Computed values

When an extra Sr atom in amorphous phosphosilicate with eight Si per P (q = +2, E_F = E_g/2 above the VBM, average of the lowest-energy sites of all cells) is calculated with r2SCAN+rVV10 on r2SCAN geometries (remark: not checked against measurements; the glass is a bond-switching model), the solution energy referenced to bulk Sr is -3.34 eV and the E_sol vs. isolated Sr atom is -5.32 eV.

When an O atom (bonded to 2 In, 1 Ga and 1 Zn; 3.46 Å from the defect) at an O vacancy (charge +2; the missing O was bonded to 2 In and 1 Ga; nearest metals Ga at 1.8 Å, In at 2.4 Å, In at 2.6 Å, Zn at 3.2 Å and In at 3.5 Å) in amorphous In-Ga-Zn oxide (In:Ga:Zn = 5:1:6) is calculated with r2SCAN (remark: not checked against measurements; a learned potential made the glass; without the cell's charged background, about 0.2 eV higher per unit of positive charge; with the core hole its sign may differ), the initial-state O 1s core-level binding energy shift relative to the O average in the defect-free film is 0.24 eV and the O 1s binding energy shift in the initial-state approximation, relative to the same atom without the defect is 0.14 eV.

When the band of the symmetric N-H stretch of NH2 bonded to Si (one mode per cell) at the reacting site after the step N-H* + HfBr4 → N-HfBr3* + HBr on β-phase Si₃N₄ (0001) surface with areal densities of 6.0 NH₂/nm² and 6.0 NH/nm² (1.5 nm² surface cell) is calculated with PBEsol (remark: the product may have lower forms), the average bond length for the stretching mode is 1.022 Å.

We ran HSE06 ΔSCF on r2SCAN+rVV10 geometries on a surface As atom (bonded to 3 Ga, and to F of the adsorbate; 0.4 Å below the adsorbate-free surface's top heavy atom) beside reacted F2 (split into F (on As) and F (on Ga)) on bare GaAs(110) (coverage 0.74 per nm²) (remark: its lab check passed, but had no case like this; its calibration, in a metal, may not carry over; other products may be lower) and found that its E_B(As 3d5/2) (adsorbate-free surface E_vac = 0, calibrated to one experimental line) is 47.14 eV.

We ran finite-field PBEsol on those unreacted O-H bonds that were held in place (4 per cell) around the step O-H* + SiMe2(NMe2)2 → O-SiMe2(NMe2)* + HNMe2 on hydroxylated m-HfO₂(1̄11) (2.3 terminal OH and 2.3 μ-OH per nm²) (1.3 nm² surface cell) (remark: not checked against measurements; the product may have lower forms; each bond is taken as a local mode) and found that its combined infrared band strength of their stretches following the step, for polarisation normal to the surface is 47 km/mol.

When the reaction Co(CO)3(NO)* → Co(CO)3* + NO* on Si-terminated CoSi2(111) precovered with 8.1 H per nm² (1.12 nm² cell) is calculated with optB88-vdW//rev-vdW-DF2 (remark: the same calculation in rev-vdW-DF2 missed its lab check on clean surfaces' barriers; the layer rearranges into a lower form than its reference; counts from the reactant's rearranged layer; the top may be too high, as its layer is in a higher form than the reactant's; DFT didn't follow the whole path), the forward barrier E_a,fwd, referenced to the adsorbed reactant is 0.35 eV.

We ran r2SCAN on a F interstitial in cubic In₂O₃ (charge 0, C1 symmetry, atom: the defect's F, with 3 In and 3 O as neighbours) and found that its ω_E (stiffest axis, all other atoms clamped) is 482 cm^-1, its Einstein-oscillator wavenumber ν̃_E for one atom vibrating along its second-stiffest axis in an otherwise rigid lattice is 275 cm^-1 and its Einstein-oscillator wavenumber ν̃_E for one atom vibrating along its axis of smallest force constant in an otherwise rigid lattice is 168 cm^-1.

We ran r2SCAN on interstitial O near the interface of amorphous HfO2 on amorphous InGa3Zn2O8 (4.1 Å into the amorphous HfO2 from interface 2, bonded to 2 Hf + 1 O at charge 0, bonded to 5 Hf at charge -2, Fermi level at the VBM of amorphous InGa3Zn2O8, against O2 molecules) (remark: one site in one model; not checked against measurements) and found that its formation energy of the 0 charge state is 1.14 eV.